HfO8Ti2Zr (C222, orthorhombic), -1% strain applied along the [010] axis by PBEsol => total energy per atom referenced to zero strain 0.576 meV/atom, uniaxial stress (tension positive) -1.262 GPa
KNi2Se2 (I4/mmm), +1.6% biaxial strain in the (001) plane by PET-OMat-S (machine-learned potential) => total energy per atom referenced to zero strain 0.902 meV/atom, mean in-plane normal stress in the tension-positive convention 0.438 GPa
Sn3GeS2Se6 (P-3m1), +0.8% biaxial strain in the (0001) plane by PBE+D3(BJ) => total energy per atom referenced to zero strain 1.168 meV/atom, mean in-plane normal stress in the tension-positive convention 0.952 GPa
Mg2O4Zr (Imma, orthorhombic), +1% strain applied along the [010] axis by PBEsol => total energy per atom referenced to zero strain 0.849 meV/atom, uniaxial stress (tension positive) 2.448 GPa
NbO10Ta2V (Pm, monoclinic), -2.4% biaxial strain parallel to (001), zero out-of-plane strain by PET-OMat-S (machine-learned potential) => total energy per atom referenced to zero strain 18.33 meV/atom, mean in-plane normal stress in the tension-positive convention -9.642 GPa
Zr4Al2CN (P-3m1), -4.5% uniaxial strain along [11-20], other dimensions held by PET-OMat-S (machine-learned potential) => total energy per atom referenced to zero strain 27.18 meV/atom, uniaxial stress (tension positive) -11.80 GPa
PtSe4Sn, atomically thin sheet, uniaxially strained in-plane by -1.2%, normal to a shortest lattice vector by PBE => total energy per atom referenced to zero strain 1.208 meV/atom, 2D uniaxial stress σ (positive in tension) -0.766 N/m
BeO (P42/mnm), -1% biaxial strain in the (001) plane by r²SCAN => total energy per atom referenced to zero strain 2.026 meV/atom, mean in-plane normal stress in the tension-positive convention -4.505 GPa
Hg2S6SeZn5 (R3m, rhombohedral), under biaxial strain of -0.75% in the (0001) plane by Stillinger-Weber (force field) => total energy per atom referenced to zero strain 0.865 meV/atom, mean in-plane normal stress in the tension-positive convention -0.837 GPa
Al7Co2Cu4Ni2 (P3m1, trigonal), under biaxial strain of -2.4% in the (0001) plane by EAM (force field) => total energy per atom referenced to zero strain 9.282 meV/atom, mean in-plane normal stress in the tension-positive convention -4.031 GPa
As2Ga3P (P3m1, trigonal), -3% strain applied along the [1-100] axis by MACE-MPA-0 (machine-learned potential) => total energy per atom referenced to zero strain 6.299 meV/atom, uniaxial stress (tension positive) -2.914 GPa
Al2InP3 (P3m1, trigonal), under biaxial strain of -2.4% in the (0001) plane by GFN1-xTB (tight binding) => total energy per atom referenced to zero strain 11.89 meV/atom, mean in-plane normal stress in the tension-positive convention -3.545 GPa
ordered Si0.125Ge0.875 (Amm2, orthorhombic), +2.4% shear deformation between [100] and [010] by LDA => total energy per atom referenced to zero strain 1.681 meV/atom, shear stress component 1.044 GPa
1T-hafnium disulfide (P-3m1, trigonal), -2% strain applied along the [1-100] axis by MACE-MPA-0+D3(BJ) (machine-learned potential) => total energy per atom referenced to zero strain 3.939 meV/atom, uniaxial stress (tension positive) -2.914 GPa
rhombohedral antimony (R-3m, rhombohedral), under biaxial strain of +0.75% in the (0001) plane by PBEsol => total energy per atom referenced to zero strain 1.006 meV/atom, mean in-plane normal stress in the tension-positive convention 0.720 GPa
wurtzite aluminum nitride (P63mc, hexagonal), under biaxial strain of +3% in the (0001) plane by SevenNet-0 (machine-learned potential) => total energy per atom referenced to zero strain 23.03 meV/atom, mean in-plane normal stress in the tension-positive convention 11.06 GPa